Computed values

We ran r²SCAN on tantalum diffusing by the vacancy mechanism in tetragonal Al₃Nb (I4/mmm, No. 139) (on the Al sublattice, in a pair with one Al vacancy) and found that its Bader charge on Ta at the saddle point is -0.11 e, its Ta magnetic moment at the saddle point is 0 Bohr magnetons, its saddle-point relaxation volume is 3.5 Å^3, its nearest tantalum-aluminum distance at the transition state is 2.76 Å and its nearest tantalum-niobium distance at the transition state is 2.80 Å.
We ran r2SCAN+rVV10 on a freestanding (100)-oriented HfO₂ thin film 6 cation layers thick, cut from the ferroelectric orthorhombic Pca2_1 phase (c as the polar axis, adsorbate-free 1×2 supercell of area 51 Å² containing 1 Ca_Hf and 1 V_O, dopants in the second cation layer from the surface) (remark: not checked against measurements; includes a move of the O vacancy to the surface; the k-mesh can miss a band edge) and found that its E_vac − E_VBM at the surface closest to the dopants is 7.52 eV, its ionization potential on the side away from the dopants is 7.67 eV, its dopant-side electron affinity is 3.21 eV, its E_vac − E_CBM at the far surface is 3.36 eV and its calculated bandgap (counting any surface states) is 4.31 eV.
We ran r2SCAN+rVV10 on r2SCAN geometries on an added cobalt atom in amorphous SiO₂ of normal density made by bond switching (charge state +1, EF at midgap, averaged over the lowest-energy site of each cell) (remark: not checked against measurements; the glass is a bond-switching model) and found that its solution energy with respect to elemental bulk Co is 2.44 eV and its E_sol vs. isolated Co atom is -2.45 eV.
We ran r2SCAN+rVV10 on the band of the antisymmetric C-H stretch of CH3 bonded to Si (4 modes per cell) at the reacting site after the step O-H* + SiMe3(OMe) → O-SiMe2(OMe)* + CH4 on α-cristobalite SiO2(101) with 4.9 single silanols per nm² (1.6 nm² cell) (remark: the product may have lower forms) and found that its mean bond length ⟨r⟩ of the stretching bonds is 1.094 Å and its Cartesian force constant of the bonded pair projected onto the bond axis is 30.2 eV/Å².
We ran r²SCAN on an O atom (bonded to 3 In and 1 Zn; 2.52 Å from the defect) at an O vacancy (charge 0; the missing O was bonded to 3 In; nearest metals In at 1.8 Å, In at 1.9 Å, In at 2.2 Å, Zn at 3.4 Å and Zn at 3.5 Å) in a-In-Zn-O (cation ratio In:Zn = 5:1) (remark: such values missed their lab check; a learned potential made the glass; it may ionize in a larger cell; includes a lasting rearrangement of the glass) and found that its nuclear quadrupole coupling constant C_Q of ¹⁷O is -2.35 MHz and its EFG asymmetry parameter η is 0.65.
We ran HSE06 + one-dimensional multiphonon theory on substitutional zinc on the yttrium site in cubic Y₂O₃ (Ia3̄, No. 206) (Y sublattice position coordinated by 6 O atoms, mean separation 2.28 Å, total spin magnetization 1 μB (charge state -2), 0 μB (charge state -3)) (remark: it has rearranged away from the named sites; one charge is never the lowest (negative U); such values missed their lab check badly, and real capture can be far faster) and found that its electron capture cross section by direct multiphonon emission at 300 K for the defect in charge state -2 is 8e-20 cm², its electron capture cross section by direct multiphonon emission at 150 K for the defect in charge state -2 is 3.7e-22 cm², its electron capture cross section by direct multiphonon emission at 450 K for the defect in charge state -2 is 9.7e-19 cm², its direct multiphonon electron capture coefficient at 300 K for the defect in charge state -2 is 1.3e-12 cm³/s and its thermal activation energy of σn near 300 K, electron capture at q = -2 is 0.18 eV.
We ran r²SCAN on a Ga atom (bonded to 4 O; to 5 O without the defect; 3.99 Å from the defect) at an O vacancy (charge +2; the missing O was bonded to 3 Ga; nearest metals Ga at 2.0 Å, Ga at 2.2 Å, Ga at 2.2 Å, Ga at 3.1 Å and Ga at 3.6 Å) in a-Ga-Zn-O (cation ratio Ga:Zn = 5:1) (remark: such values missed their lab check; a learned potential made the glass) and found that its ⁷¹Ga C_Q is -26.5 MHz and its EFG asymmetry parameter η is 0.58.
When Ta on Ga's site in wurtzite GaN (P63mc) (charge +1, spin 1/2, about Cs symmetry, nucleus: Ta with 4 N at 1.98 to 2.05 Å, part of the defect and with the most spin) is calculated with HSE (remark: transition-metal guests' couplings missed their lab check; much of the isotropic part may be the PAW potential's error; the PAW potential made test molecules' isotropic parts too large; the orbital term is left out, and may be large; the isotropic part lacks core polarization; in a test radical the isotropic part was over 25% off the all-electron value), the principal ¹⁸¹Ta HFCC (lowest in magnitude) is -195 MHz, the ¹⁸¹Ta principal hyperfine constant of second-largest magnitude is -321 MHz and the principal ¹⁸¹Ta hyperfine coupling constant (largest in magnitude) is -421 MHz.
When holmium-doped tetragonal ZrO₂ (space group P42/nmc) with Ho on 12.5% of its cation sites and compensating vacancies on 3.12% of its O sites (zero stress, one Zr₂₈Ho₄O₆₂ special quasirandom structure (SQS)) is calculated with DFT-LDA (remark: the same calculation in r2SCAN+rVV10 missed its lab check), the direction-averaged clamped-strain static permittivity is 32.4, the lowest eigenvalue of the clamped static dielectric tensor is 26.8, the intermediate principal value of the clamped static dielectric tensor is 34.4 and the largest principal static dielectric constant at fixed strain is 36.0.
When a Ga atom (bonded to 4 O; 3.40 Å from the defect) at interstitial H (charge -1; as a hydroxyl; nearest metals Ga at 2.5 Å, Ga at 2.6 Å, Ga at 2.9 Å, Ga at 3.2 Å and Ga at 3.2 Å) in non-crystalline Ga₂O₃ is calculated with r²SCAN (remark: not checked against measurements; a learned potential made the glass; it may ionize in a larger cell; metals trap two of the electrons; without the cell's charged background, about 0.2 eV higher per unit of positive charge; with the core hole its sign may differ), the Ga 1s binding energy shift without final-state effects, relative to the Ga average in the defect-free film is 0.43 eV and the initial-state ΔBE(Ga 1s) vs. the same atom without the defect is -0.10 eV.
We ran r2SCAN on HSE06 geometries on a pair made of substitutional fluorine on the oxygen site and substitutional yttrium on the hafnium site in tetragonal HfSiO₄ (I4₁/amd, No. 141) (charge +1, spin 1/2, about Cs symmetry, nucleus: O with 1 Si at 1.61 Å, 1 Y at 2.20 Å and 1 Hf at 2.23 Å, 2.98 Å from the atom with the most spin, mean of 2 alike) (remark: in a test radical the isotropic part was over 25% off the all-electron value) and found that its ¹⁷O isotropic hyperfine coupling constant is -4.80 MHz and its anisotropic part b of the ¹⁷O hyperfine interaction (A∥ = a_iso + 2b) is -6.16 MHz.
When the reaction Co(iPr-dad)2* → Co(CH3CH(CH3)NCHCNCH(CH3)CH3)(iPr-dad)* + H* on Co/Si-terminated CoSi(100) precovered with 5.1 Cl per nm² (1.56 nm² cell, iPr-dad: 1,4-diisopropyl-1,4-diazabutadiene) is calculated with optB88-vdW//rev-vdW-DF2 (remark: the same calculation in rev-vdW-DF2 missed its lab check on clean surfaces' barriers; the barrier may be far too high, as the path may not begin at the reactant's lowest pose), the activation energy (Ea) relative to the adsorbed reactant state is 0.81 eV.
When zinc-blende-type ZnO alloyed with Li and Sc at cation fractions of 16.7% and 16.7%, respectively (zero stress, one Zn₃₂Li₈Sc₈O₄₈ special quasirandom structure (SQS)) is calculated with r2SCAN+rVV10 (remark: not checked against measurements), the lattice parameter a is 4.556 Å.
We ran HSE06 on r2SCAN geometries on a Ga atom (neighbours O at 1.91, 1.92, 1.96 and 1.98 Å; H at 1.66 Å; nearest metal Zn at 2.84 Å; 1.66 Å from the defect) at interstitial H (charge -1; as H on metal; nearest metals Ga at 1.7 Å, Zn at 1.8 Å, Zn at 2.3 Å, Ga at 2.4 Å and Ga at 3.5 Å) in amorphous In-Ga-Zn oxide (In:Ga:Zn = 1:1:2) (remark: such values missed their lab check; a learned potential made the glass; usually not the lowest form at this charge) and found that its ⁷¹Ga C_Q is 19.2 MHz and its EFG asymmetry parameter η is 0.35.
When monoclinic (P21/c) Hf0.5Zr0.5O2 with Gd on 12.5% of the cation sites, Si on 6.25% of the cation sites and compensating vacancies on 3.12% of the O sites (stress-free, one quasi-random Hf13Zr13Gd4Si2O62 cell) is calculated with DFT-LDA (remark: not checked against measurements), the average ion-clamped dielectric constant ε∞ is 4.88.
We ran r²SCAN on RuO2 (P42/mnm) (rutile-type structure, in tension along [110], other stresses relaxed) (remark: run without spin, though a magnetic state lies lower at the highest stress; past the first instability in r2SCAN) and found that its smallest ruthenium–oxygen separation at maximum stress between atoms that were neighbours at zero strain is 1.93 Å and its d_max(Ru–O) at peak stress over pairs that are neighbors at zero strain is 2.06 Å.